hybrid DFT (HSE06) run on PtSn3S8 [R-3m] finished: electronic permittivity = 6.80, refractive index = 2.61, birefringence = 0.679, reflectance below the gap = 0.199, electronic polarisability = 42.5 Å³ per formula unit